Formula & Space group & System & Method & Remark & Enthalpy of formation [eV/atom] \\
\hline
Ba5SrLa2In8 & No. 139 & - & MS-B86bl & doubtful: it includes the strain energy of another functional's geometry & -0.47 \\
NiPtF6 & No. 149 & - & r2SCAN meta-GGA & - & -1.81 \\
In2Sb2STe5 & - & sheet & r2SCAN meta-GGA & doubtful: it includes the strain energy of another functional's geometry & -0.26 \\
Bi2AsSeCl & No. 119 & - & TPSS & - & -0.03 \\
Ti2Nb2WRu3 & P4mm & - & rMS-RPBEl & - & -0.42 \\
ZnGa2SnO6 & R3 & - & AM05 & doubtful: it includes the strain energy of another functional's geometry & -1.78 \\
RuIr4Ni5 & P3m1 & - & PET-OMat-S (machine-learned potential) & - & 0.10 \\
PbAg2C2O6 & No. 147 & - & mBEEF & doubtful: it includes the strain energy of another functional's geometry & -1.14 \\
Ge7C & No. 6 & - & SevenNet-0 (machine-learned potential) & doubtful: it relaxed to a cell whose proportions differ from the given one's by over 8% & 0.27 \\
Y4In2O & No. 11 & - & r2SCAN meta-GGA & - & -1.34 \\
U2NiAgSn2 & P-6m2 & - & HSE06 hybrid DFT & doubtful: it includes the strain energy of another functional's geometry & -0.32 \\
ScSbLa2O6 & No. 146 & - & HSE06 hybrid DFT & doubtful: it includes the strain energy of another functional's geometry & -2.97 \\
IrAg & No. 221 & - & RPA@PBEsol & doubtful: it includes the strain energy of another functional's geometry & 0.80 \\
SrAg2Pb2 & No. 129 & - & DFT (PBEsol) & - & -0.22 \\
NbMoWPt2Si6 & No. 1 & P1 order with 100% unlike pairs & PET-MAD-S 1.6 (machine-learned potential) & - & -0.31 \\
Ir3Te2 & No. 155 & - & SCAN & - & 0.16 \\
Sc3As4 & I-43d & - & MS0 & doubtful: it includes the strain energy of another functional's geometry & -0.95 \\
TiTcPtAl & No. 216 & - & r2SCAN meta-GGA & - & -0.95 \\
TiLiAu & No. 107 & - & r2SCAN meta-GGA & not the ground state & -0.25 \\
HfAuAg4 & No. 216 & - & DFT-LDA & doubtful: it includes the strain energy of another functional's geometry & 0.04 \\
Sc7Ge2Te2 & No. 44 & - & r2SCAN-L & doubtful: it includes the strain energy of another functional's geometry & -0.85 \\
Y6In2O & No. 225 & - & TM & - & -0.96 \\
Hf4Fe3Zn & No. 123 & - & SevenNet-l3i5 (machine-learned potential) & - & -0.37 \\
Y2ZrO3 & P-3m1 & - & mBEEF & - & -2.77 \\